crystal; space group; functional; total magnetic moment per atom [Bohr magnetons per atom]
Tl2LaCu3F12; P-1; r²SCAN+U; 0.11
Y4CoAu; P-1, no. 2; DFT (r2SCAN); 0.00
LiAgPuF6; P-31c, no. 163; r²SCAN+U; 0.44
Na4CaFe4(PO4)6; C2; r²SCAN+U; 0.00
Ni5Cu2Al; I4/mmm; DFT (r2SCAN); 0.22
Eu2YbCoC4; C2/m; DFT (r2SCAN); 0.00
Fe2MoAl; P4/mmm, no. 123; DFT (r2SCAN); 0.00
La8Ru2In; C2/m, no. 12; DFT (r2SCAN); 0.00
CaScGe; P4/nmm, no. 129; DFT (r2SCAN); 0.33
Ag2FeI4; I-42m, no. 121; r²SCAN+U+rVV10; 0.00
Mn16SiC4; C2/m, no. 12; DFT (r2SCAN); 0.00
Cr6RhIr5; Immm, no. 71; DFT (r2SCAN); 0.00
La11Co5In; C2/m; DFT (r2SCAN); 0.01
ScMg3Ag; Pnma; DFT (r2SCAN); 0.09
Cr2FePt9; P4/mmm, no. 123; DFT (r2SCAN); 0.94
Rb2CrI6; Fm-3m; r²SCAN+U+rVV10; 0.00
La4CoIn; C2/m, no. 12; DFT (r2SCAN); 0.00
Rb3Ce2PaS6; C2/m; r²SCAN+rVV10; 0.33
Ni3Pt2; Pm, no. 6; DFT (r2SCAN); 0.64
LiCrMo2O8; P-1, no. 2; r²SCAN+U; 0.00
BaSr2Zn2; C2/m, no. 12; DFT (r2SCAN); 0.04
Fe3NiRh4; Pmmm, no. 47; DFT (r2SCAN); 1.89
PdCrTaO6; P42nm; r²SCAN+U; 0.00
VCoIr; P63/mmc; DFT (r2SCAN); 0.00